Formula, Case, Functional, Remark, Result
O vacancy decorated with NH near the interface of amorphous HfO2 on amorphous InGa3Zn2O8, at a depth of 0.7 Å in amorphous InGa3Zn2O8 from interface 1, HISS, one site in one model; the passivant doesn't stay bonded at the defect; includes a wider rearrangement of the stack; the same calculation in HSE06 missed its lab check, +4/0 CTL referenced to the VBM of amorphous InGa3Zn2O8 2.59 eV
substitutional tin (Sn_Ga) with additional hydrogen near the a-Al2O3/a-InGa3Zn2O8 heterointerface, at a depth of 0.7 Å in amorphous InGa3Zn2O8 from interface 1, TASK, one site in one model; a metastable level in HSE06; the glass itself may hold the carrier; an unsure charge correction; the same calculation in HSE06 missed its lab check, +2/+1 CTL referenced to the VBM of amorphous InGa3Zn2O8 2.25 eV